Within B3LYP-D4/C-PCM with no outer waters, aqueous [SnF6]²⁻ (octahedral, singlet) is found to have a d(Sn–F) of 2.007 angstrom.

Within B3LYP-D4/C-PCM with no outer waters, SnF(H2O)5³⁺ (aq) (octahedrally coordinated, singlet spin state) is found to have a d(Sn–F) of 1.933 angstrom, a shortest Sn–O(water) distance of 2.101 angstrom and a maximum Sn–O distance to coordinated water of 2.109 angstrom.

Within B3LYP-D4/C-PCM with no outer waters, the [SnF(OH)5]²⁻ anion in water (octahedrally coordinated, singlet spin state) is found to have a d(Sn–F) of 2.076 angstrom, a shortest bond distance r(Sn–OH) of 2.073 angstrom and a Sn–OH bond length (max) of 2.087 angstrom.